Calculated properties

formula, space group, system, theory, result, experimental value
YInSc2Al2N6, "Cm, monoclinic", strained +1.5% in shear between [001] and [010], DFT (PBEsol), energy relative to the unstrained cell 1.230 meV/atom; shear stress 2.385 GPa, -
beta-silicon nitride, -, -, HSE06 hybrid DFT, calculated band gap 5.81 eV, Si3N4 (amorphous): band gap = 5.0 eV (stoichiometric)
Pt2NiGa, P4/mmm, -, optB88-vdW, formation energy -0.41 eV per atom, -
Sn7STe6, "R-3m, rhombohedral", with the lattice vectors of Pb7STe6, r2SCAN meta-GGA, mean distance to the nearest neighbour 3.211 Å; mean distance from the Sn site to its 6 nearest neighbours 3.228 Å, -
Sr2YLuAg2Se6, Cm, -, r2SCAN meta-GGA, lowest optical phonon at the zone centre (negative if imaginary) 10.59 cm⁻¹, -
Ni2PdSn, "P4/mmm, tetragonal", -, DFT (PBEsol), formation energy -0.30 eV per atom, -
LaInSe2, "R3m, rhombohedral", -, DFT (PBEsol), lowest optical phonon at the zone centre (negative if imaginary) 46.15 cm⁻¹, -
LaZnGa2Al4, P4/mmm, -, r2SCAN meta-GGA, formation energy -0.33 eV per atom, -